## Zr5MoN6 in P-3m1
HSE06 results
calculated band-gap energy: 0.00 eV